Calculated properties

Formula	Case	Method	Remark	Activation energy offset from ruthenium self-diffusion by vacancy hopping (migration energy difference minus vacancy binding energy) [eV]
Zr on Ru's site in amorphous Ru50Ta50	mean over sites	RPBE on r²SCAN geometries	the same calculation in r2SCAN missed its lab check; a learned potential made the glass; some hops differ from the host atom's; only 2 sites gave a value; sites were chosen for an easy hop of the host's atom	-0.88
Au on Ru's site in amorphous Ru50Ta50	mean over sites	r²SCAN	this method missed its lab check; a learned potential made the glass; only 1 site gave a value; sites were chosen for an easy hop of the host's atom	-0.56
Ru-site Rh in amorphous Ru$_{50}$Ta$_{50}$	mean of the per-site values	PBEsol on r²SCAN geometries	the same calculation in r2SCAN missed its lab check; a learned potential made the glass; only 2 sites gave a value; sites were chosen for an easy hop of the host's atom	-0.06